First-principles data

HSE06+SOC run on InxGa1−xAs (x = 0.5625)–In0.5Al0.1875Ga0.3125As heterointerface, pseudomorphic on InP(001) finished: conduction band offset (In0.5Al0.1875Ga0.3125As relative to In0.5625Ga0.4375As) = 0.219 eV, valence band offset (In0.5625Ga0.4375As relative to In0.5Al0.1875Ga0.3125As) = 0.110 eV, theoretical energy gap of In0.5625Ga0.4375As = 0.601 eV, theoretical energy gap of In0.5Al0.1875Ga0.3125As = 0.931 eV
HSE06+SOC run on In0.8125Ga0.1875As0.875Sb0.125–AlSb heterointerface, pseudomorphic on InAs(001) finished: conduction band offset (AlSb relative to In0.8125Ga0.1875As0.875Sb0.125) = 1.33 eV, valence band offset (In0.8125Ga0.1875As0.875Sb0.125 relative to AlSb) = -0.0846 eV, theoretical energy gap of In0.8125Ga0.1875As0.875Sb0.125 = 0.177 eV, theoretical energy gap of AlSb = 1.42 eV
HSE06+SOC run on In0.9375Ga0.0625As/In0.25Al0.75As0.4375Sb0.5625 on In0.625Al0.375As(001) finished: conduction band offset (In0.25Al0.75As0.4375Sb0.5625 relative to In0.9375Ga0.0625As) = 1.20 eV, valence band offset (In0.9375Ga0.0625As relative to In0.25Al0.75As0.4375Sb0.5625) = -0.114 eV, theoretical energy gap of In0.9375Ga0.0625As = 0.341 eV, theoretical energy gap of In0.25Al0.75As0.4375Sb0.5625 = 1.43 eV
a dielectric-dependent hybrid+SOC run on BaxPb1−xTiO3 (x = 0.5)–NaTaxSb1−xO3 (x = 0.5) heterointerface, pseudomorphic on Ba0.5Pb0.5TiO3(001) (remark: this method failed a lab check: barrier for electrons) finished: conduction band offset (NaTa0.5Sb0.5O3 relative to Ba0.5Pb0.5TiO3) = 0.908 eV
HSE06+SOC run on Hg0.6875Cd0.3125Te/CdS0.0625Te0.9375 on CdTe(001) finished: conduction band offset (CdS0.0625Te0.9375 relative to Hg0.6875Cd0.3125Te) = 0.730 eV, valence band offset (Hg0.6875Cd0.3125Te relative to CdS0.0625Te0.9375) = 0.337 eV, theoretical energy gap of Hg0.6875Cd0.3125Te = 0.105 eV, theoretical energy gap of CdS0.0625Te0.9375 = 1.17 eV
HSE06+SOC run on Ge0.875Sn0.125/Si0.90625Sn0.09375 on Ge0.9Sn0.1(110) finished: conduction band offset (Si0.90625Sn0.09375 relative to Ge0.875Sn0.125) = -0.150 eV, valence band offset (Ge0.875Sn0.125 relative to Si0.90625Sn0.09375) = 0.490 eV, theoretical energy gap of Ge0.875Sn0.125 = 0.295 eV, theoretical energy gap of Si0.90625Sn0.09375 = 0.635 eV
HSE06+SOC run on InxGa1−xAs (x = 0.4375)–In0.1875Al0.8125As0.875Sb0.125 heterointerface, pseudomorphic on In0.8125Al0.1875As(001) finished: conduction band offset (In0.1875Al0.8125As0.875Sb0.125 relative to In0.4375Ga0.5625As) = 0.857 eV, valence band offset (In0.4375Ga0.5625As relative to In0.1875Al0.8125As0.875Sb0.125) = 0.246 eV, theoretical energy gap of In0.4375Ga0.5625As = 0.365 eV, theoretical energy gap of In0.1875Al0.8125As0.875Sb0.125 = 1.47 eV
HSE06+SOC run on InAs/In0.25Al0.75As on InP(001) finished: conduction band offset (In0.25Al0.75As relative to InAs) = 0.980 eV, valence band offset (InAs relative to In0.25Al0.75As) = 0.455 eV, theoretical energy gap of InAs = 0.319 eV, theoretical energy gap of In0.25Al0.75As = 1.75 eV
HSE06+SOC run on Si–Si1−xGex (x = 0.125) heterointerface, pseudomorphic on Si0.625Ge0.375(001) finished: conduction band offset (Si0.875Ge0.125 relative to Si) = 0.103 eV, valence band offset (Si relative to Si0.875Ge0.125) = -0.0595 eV, theoretical energy gap of Si = 0.875 eV, theoretical energy gap of Si0.875Ge0.125 = 0.918 eV
HSE06+SOC run on In0.5Ga0.5As0.9375Sb0.0625/Al0.625Ga0.375As0.5Sb0.5 on InP(110) finished: conduction band offset (Al0.625Ga0.375As0.5Sb0.5 relative to In0.5Ga0.5As0.9375Sb0.0625) = 0.971 eV, valence band offset (In0.5Ga0.5As0.9375Sb0.0625 relative to Al0.625Ga0.375As0.5Sb0.5) = -0.00771 eV, theoretical energy gap of In0.5Ga0.5As0.9375Sb0.0625 = 0.561 eV, theoretical energy gap of Al0.625Ga0.375As0.5Sb0.5 = 1.52 eV
HSE06+SOC run on ZnTe–MgTe heterointerface, pseudomorphic on Zn0.5Cd0.5Te(001) finished: conduction band offset (MgTe relative to ZnTe) = 0.477 eV, valence band offset (ZnTe relative to MgTe) = 0.833 eV, theoretical energy gap of ZnTe = 1.71 eV, theoretical energy gap of MgTe = 3.02 eV
HSE06+SOC run on In0.75Al0.25P0.8125Sb0.1875–GaAs1−xSbx (x = 0.5) heterointerface, pseudomorphic on InP(001) finished: conduction band offset (GaAs0.5Sb0.5 relative to In0.75Al0.25P0.8125Sb0.1875) = -0.0809 eV, valence band offset (In0.75Al0.25P0.8125Sb0.1875 relative to GaAs0.5Sb0.5) = -0.467 eV, theoretical energy gap of In0.75Al0.25P0.8125Sb0.1875 = 1.29 eV, theoretical energy gap of GaAs0.5Sb0.5 = 0.741 eV
HSE06+SOC run on In0.25Ga0.75As/In0.25Al0.4375Ga0.3125As on In0.25Ga0.75As(001) finished: conduction band offset (In0.25Al0.4375Ga0.3125As relative to In0.25Ga0.75As) = 0.423 eV, valence band offset (In0.25Ga0.75As relative to In0.25Al0.4375Ga0.3125As) = 0.248 eV, theoretical energy gap of In0.25Ga0.75As = 0.883 eV, theoretical energy gap of In0.25Al0.4375Ga0.3125As = 1.55 eV
HSE06+SOC run on InAs0.25P0.75/In0.3125Al0.6875As0.9375P0.0625 on InP(001) finished: conduction band offset (In0.3125Al0.6875As0.9375P0.0625 relative to InAs0.25P0.75) = 0.622 eV, valence band offset (InAs0.25P0.75 relative to In0.3125Al0.6875As0.9375P0.0625) = 0.0159 eV, theoretical energy gap of InAs0.25P0.75 = 1.09 eV, theoretical energy gap of In0.3125Al0.6875As0.9375P0.0625 = 1.73 eV
HSE06+SOC run on AlAs1−xPx (x = 0.9375)–ZnS1−xTex (x = 0.5) heterointerface, pseudomorphic on GaAs0.72P0.28(110) (remark: this method failed a lab check: barrier for electrons) finished: conduction band offset (ZnS0.5Te0.5 relative to AlAs0.0625P0.9375) = 0.534 eV
HSE06+SOC run on InxGa1−xAs (x = 0.4375)–In0.5Al0.25Ga0.25As heterointerface, pseudomorphic on In0.5Al0.5As(001) finished: conduction band offset (In0.5Al0.25Ga0.25As relative to In0.4375Ga0.5625As) = 0.234 eV, valence band offset (In0.4375Ga0.5625As relative to In0.5Al0.25Ga0.25As) = 0.148 eV, theoretical energy gap of In0.4375Ga0.5625As = 0.645 eV, theoretical energy gap of In0.5Al0.25Ga0.25As = 1.03 eV
HSE06+SOC run on In0.125Ga0.875As/In0.4375Al0.5625P on In0.125Ga0.875As(001) finished: conduction band offset (In0.4375Al0.5625P relative to In0.125Ga0.875As) = 0.268 eV, valence band offset (In0.125Ga0.875As relative to In0.4375Al0.5625P) = 0.759 eV, theoretical energy gap of In0.125Ga0.875As = 1.05 eV, theoretical energy gap of In0.4375Al0.5625P = 2.08 eV
a dielectric-dependent hybrid+SOC run on β-Al0.5In0.25Ga1.25O3–β-Al1.25In0.5Ga0.25O3 heterointerface, pseudomorphic on β-Ga2O3(−201) finished: conduction band offset (β-Al1.25In0.5Ga0.25O3 relative to β-Al0.5In0.25Ga1.25O3) = 0.366 eV, theoretical energy gap of β-Al0.5In0.25Ga1.25O3 = 5.18 eV, theoretical energy gap of β-Al1.25In0.5Ga0.25O3 = 5.59 eV
HSE06+SOC run on In0.375Ga0.625As0.3125P0.6875–InxAl1−xP (x = 0.1875) heterointerface, pseudomorphic on GaAs(001) finished: conduction band offset (In0.1875Al0.8125P relative to In0.375Ga0.625As0.3125P0.6875) = -0.161 eV, valence band offset (In0.375Ga0.625As0.3125P0.6875 relative to In0.1875Al0.8125P) = 0.589 eV, theoretical energy gap of In0.375Ga0.625As0.3125P0.6875 = 1.61 eV, theoretical energy gap of In0.1875Al0.8125P = 2.04 eV
HSE06+SOC run on In0.0625Ga0.9375As0.6875P0.3125–InxAl1−xP (x = 0.125) heterointerface, pseudomorphic on GaAs(001) finished: conduction band offset (In0.125Al0.875P relative to In0.0625Ga0.9375As0.6875P0.3125) = -0.262 eV, valence band offset (In0.0625Ga0.9375As0.6875P0.3125 relative to In0.125Al0.875P) = 0.737 eV, theoretical energy gap of In0.0625Ga0.9375As0.6875P0.3125 = 1.47 eV, theoretical energy gap of In0.125Al0.875P = 1.95 eV
HSE06+SOC run on In0.125Ga0.875As/In0.5Al0.5P on In0.125Ga0.875As(001) finished: conduction band offset (In0.5Al0.5P relative to In0.125Ga0.875As) = 0.332 eV, valence band offset (In0.125Ga0.875As relative to In0.5Al0.5P) = 0.755 eV, theoretical energy gap of In0.125Ga0.875As = 1.05 eV, theoretical energy gap of In0.5Al0.5P = 2.14 eV
HSE06+SOC run on In0.75Ga0.25As0.8125Sb0.1875–In0.1875Al0.8125As0.25Sb0.75 heterointerface, pseudomorphic on InAs(001) finished: conduction band offset (In0.1875Al0.8125As0.25Sb0.75 relative to In0.75Ga0.25As0.8125Sb0.1875) = 1.26 eV, valence band offset (In0.75Ga0.25As0.8125Sb0.1875 relative to In0.1875Al0.8125As0.25Sb0.75) = 0.0412 eV, theoretical energy gap of In0.75Ga0.25As0.8125Sb0.1875 = 0.164 eV, theoretical energy gap of In0.1875Al0.8125As0.25Sb0.75 = 1.46 eV
HSE06+SOC run on Hg0.5Zn0.5S0.0625Se0.9375–CdxMg1−xS (x = 0.8125) heterointerface, pseudomorphic on InP(001) finished: conduction band offset (Cd0.8125Mg0.1875S relative to Hg0.5Zn0.5S0.0625Se0.9375) = 0.645 eV, valence band offset (Hg0.5Zn0.5S0.0625Se0.9375 relative to Cd0.8125Mg0.1875S) = 0.912 eV, theoretical energy gap of Hg0.5Zn0.5S0.0625Se0.9375 = 0.876 eV, theoretical energy gap of Cd0.8125Mg0.1875S = 2.43 eV
HSE06+SOC run on In0.5625Ga0.4375Sb/In0.25Al0.75Sb on In0.25Al0.75Sb(001) finished: conduction band offset (In0.25Al0.75Sb relative to In0.5625Ga0.4375Sb) = 0.807 eV, valence band offset (In0.5625Ga0.4375Sb relative to In0.25Al0.75Sb) = 0.402 eV, theoretical energy gap of In0.5625Ga0.4375Sb = 0.209 eV, theoretical energy gap of In0.25Al0.75Sb = 1.42 eV